| Formula | Space group | System | Functional | Typical distance from Co to the nearest Co [Å] | Typical distance from Co to the nearest Ni [Å] | Typical distance from Co to the nearest Si [Å] | Typical distance from Ni to the nearest Ni [Å] | Typical distance from Ni to the nearest Si [Å] | Typical distance from Si to the nearest Si [Å] |
|---|---|---|---|---|---|---|---|---|---|
| NiSi (nickel monosilicide) | #62 | Co randomly substituted for Ni, 24% of Ni sites, equivalent to 12.0 per 100 total lattice sites | DFT-PBEsol | 2.70 | 2.66 | 2.24 | 2.65 | 2.26 | 2.62 |